DFT results

| crystal | case | method | result |
|---|---|---|---|
| reactant-side complex in the gas-phase protolytic ligand exchange Ti(CH3)Cl3 + (CH3)3CNH2 → Ti((CH3)3CNH)Cl3 + CH4 | total electron spin 0 | ωB97X-D3(BJ) | scissile Ti–C bond distance 2.06 Å; Mayer bond index of the Ti-C bond that the reaction cleaves 1.15; scissile H–N bond distance 1.02 Å; Mayer bond index of the H-N bond that the reaction cleaves 0.96; r_Ti–N (bond formed during the reaction) 2.31 Å; Mayer bond index of the Ti-N bond that the reaction creates 0.40 |
| the transition state of the gas-phase silylation Ti(CH3)2Cp2 + SiH4 → Ti(SiH3)(CH3)Cp2 + CH4 | singlet path | ωB97X-D3(BJ) | length of the breaking Ti–C bond 2.38 Å; order of the breaking titanium-carbon bond from Mayer analysis 0.81; length of the breaking H–Si bond 1.66 Å; order of the breaking hydrogen-silicon bond from Mayer analysis 0.44; bond-forming Ti···Si distance 2.72 Å; Mayer bond order (MBO) of the Ti–Si bond being formed 0.50 |
| reactant complex of the gas-phase insertion Ti(CH3)2Cp2 + SiH2 → Ti(SiH2CH3)(CH3)Cp2 | total electron spin 0 | ωB97X-D3(BJ) | scissile Ti–C bond distance 2.18 Å; Mayer bond index of the Ti-C bond that the reaction cleaves 0.91; r_Ti–Si (bond formed during the reaction) 4.37 Å; Mayer bond index of the Ti-Si bond that the reaction creates 0.09; r_Si–C (bond formed during the reaction) 2.34 Å; Mayer bond index of the Si-C bond that the reaction creates 0.43 |